tetragonal InSn(110) (P4/mmm, #123), thickness t = 4.7 Å
functional: PBEsol
density of states N(E) averaged over approximately EF ± 0.2 eV: 0.715 states/eV per atom